Computed values

| Compound | Case | Method | Workfunction [eV] |
|---|---|---|---|
| (1 0 0) eta-carbide Fe6W6C surface | a half layer of Fe termination above 2 Fe and W | r²SCAN | 4.23 |